We ran DFT (PBE) on a (11-20)-oriented CuPt-ordered Al0.5Ga0.5As surface (8.0 Å film) (remark: doubtful: it includes the strain energy of another functional's geometry) and found that its γ_surf is 0.63 J/m².

When a (010)-oriented monoclinic SnIn3 surface (Cm, no. 8) (8.3 Å film) is calculated with DFT (PBEsol), the average nearest-neighbour interatomic distance is 2.854 angstrom, the slab thickness between the outermost nuclei is 5.652 angstrom and the minimum distance between any two atoms is 2.802 angstrom.

We ran rigid-ion Morse (force field) on a (0001)-oriented surface of ecandrewsite (TiZnO3) (4.7 Å film) (remark: doubtful) and found that its γ_surf is 0.93 J/m².

When an atomically thin sheet of monoclinic Ni3CuI8 (C2/m, no. 12) (1 layer) is calculated with PBE+D3(BJ), the cleaving energy is 0.31 J/m².

We ran DFT (PBE) on trigonal Ta3Ti3C4Si2 (P3m1, no. 156) and found that its electronic density of states near the Fermi level (within about 0.4 eV) is 0.367 states/eV per atom.

We ran DFT-LDA on a (11-20)-oriented wurtzite BP surface (6.3 Å film) and found that its EA is 4.58 eV.

We ran DFT (PBE) on a (10-10)-oriented wurtzite SiC surface (10.6 Å film, hydrogen-capped) and found that its EA is 2.27 eV.

When CsPbI2Cl (P4/mmm) is calculated with rSCAN (remark: doubtful: it includes the strain energy of another functional's geometry), the mixing energy relative to CsPbCl3 and CsPbI3 in the Pm-3m structure is 5.923 meV atom⁻¹.

When a (010)-oriented monoclinic Cu2AgNi surface (P2_1/m, no. 11) (7.9 Å film) is calculated with r²SCAN+rVV10 (remark: doubtful), the electronic density of states near the Fermi level (within about 0.2 eV) is 0.489 states/eV per atom.

When rhombohedral SnZnS2 (R3m, no. 160) is calculated with rev-vdW-DF2, the lattice parameter a is 3.849 angstrom, the unit-cell edge length c is 23.27 angstrom, the theoretical density is 4.142 g/cm^3, the average nearest-neighbour interatomic distance is 2.442 angstrom and the average layer spacing d_avg is 7.757 angstrom.

We ran PET-MAD-S 1.6 (machine-learned potential) on a (110)-oriented zinc-blende Sn0.5Ge0.5 surface (6.6 Å film, hydrogen-capped) and found that its surface energy γ relative to the bulk crystal and gas-phase H2 is 0.530 J/m².

We ran r²SCAN+rVV10 on a thin (010)-oriented layer of SnBaS2 (about 12 Å thick, with Ca for the outermost Ba) and found that its E_vac − E_VBM is 4.52 eV.

We ran PET-OMat-S (machine-learned potential) on a Ni_{Co} center in CoP3 skutterudite (1 in 8) and found that its substitutional energy is 0.70 eV.

We ran PET-OMAD-S (machine-learned potential) on orthorhombic Sn8AuPd (C222, no. 21) and found that its bulk modulus is 61 GPa.

When Se substituting for N (site 1 of 3) in Ti6CN5 (P-1) (1 in 10) is calculated with r²SCAN+SOC, the electronic density of states near the Fermi level (within about 0.4 eV) is 0.402 states/eV per atom.

When rhombohedral ordered Sn0.5Ge0.25Si0.25 (R3m, no. 160) is calculated with DFT-LDA, the average volume per atom is 27.0 Å^3/atom.

We ran r²SCAN+rVV10 on ZrTi2N3 (P-3m1) and found that its electronic density of states near the Fermi level (within about 0.4 eV) is 0.379 states/eV per atom.

We ran DFT (PBEsol) on tetragonal Cu2LaGe2 (I4/mmm, no. 139) and found that its average volume per atom is 17.6 Å^3/atom.

We ran HSE03 on C (Fd-3m) and found that its calculated band gap Eg is 5.09 eV. Experimentally, C (Fd-3m) has a band gap of 5.5 eV (diamond, 298 K).

We ran DFT (PBE) on a (001)-oriented orthorhombic ZnAs surface (11.5 Å film) and found that its average nearest-neighbour interatomic distance is 2.448 angstrom, its slab thickness between the outermost nuclei is 9.482 angstrom and its minimum distance between any two atoms is 2.404 angstrom.

We ran DFT-LDA on the (11-20) surface of Zn5S2Te3 (R3m) (8.2 Å film) and found that its EA is 3.70 eV.

When Heusler TiFe2Sn (Fm-3m) is calculated with DFT (PBE) (remark: doubtful: the gap is so narrow that the bands may be crossed or inverted), the calculated minimum direct energy gap is 0.084 eV.

We ran r2SCAN meta-GGA on a Si_{Al} center (next to 8 Al and 4 Cu) in tetragonal Al3Cu2 (I4/mmm, no. 139) (1 in 15) and found that its lattice parameter a is 2.731 angstrom, its unit-cell edge length c is 18.36 angstrom, its average distance from the dopant site to its 12 nearest neighbors is 2.749 angstrom and its change in average atomic volume is -0.488 %.

We ran DFT-LDA on a (110)-oriented tetragonal ordered Hf0.5Ti0.5Se2 surface (I4_1/amd, no. 141) (9.3 Å film) and found that its E_vac − E_VBM is 6.10 eV.

We ran DFT (PBEsol) on a neutral vanadium antisite on the yttrium site in tetragonal VYO4 (I4_1/amd, no. 141) (36-atom cell) and found that its net spin magnetic moment per cell is 2 μB.

We ran DFT (PBEsol) on the (110) surface of Fe2Ni (I4/mmm) (8.6 Å film) and found that its magnetic moment is 1.96 μB/atom.

We ran PET-OMAD-S+D3(BJ) (machine-learned potential) on Cd2Zn2S3Te (P3m1) and found that its average volume per atom is 23.1 Å^3/atom.

When the (11-20) surface of LuY2Ni3Sb3 (P3m1) (4.5 Å film) is calculated with PET-OMat-S+D3(BJ) (machine-learned potential), the γ_surf is 1.54 J/m².

When a (0001)-oriented hcp Cu surface (P6_3/mmc, no. 194) (4.1 Å film) is calculated with DFT (PBEsol), the calculated band gap Eg is 0.00 eV. Measurements on bulk Cu (Fm-3m) find a band gap of 0 eV (a metal, no gap).

We ran SevenNet-0 (machine-learned potential) on a neutral In vacancy (site 1 of 2) in InGaN2 (P3m1) (under +2.4% of biaxial strain in the (0001) plane (on the ordered crystal's own axes), 32-atom cell, from the pure elements) and found that its ΔEf is 5.50 eV.

We ran optB88-vdW on a (010)-oriented orthorhombic Ge5Si surface (Imm2, no. 44) (18.2 Å film, hydrogen-capped) (remark: doubtful: it includes the strain energy of another functional's geometry) and found that its surface energy γ relative to the bulk crystal and gas-phase H2 is 0.376 J/m².

We ran DFT-LDA on a (001)-oriented B20-type MnGe surface (9.5 Å film) and found that its E_vac − EF is 4.62 eV.